DFT results

Compound  Symmetry  Method  Remark  Energy of mixing ΔE_mix (reference states: NbMoW₆ and TaNbW₆, both in space group Pmmm) [meV/atom]
orthorhombic TaNb₂MoW₁₂  Fmmm  HSE12s  doubtful: it includes the strain energy of another functional's geometry  -0.118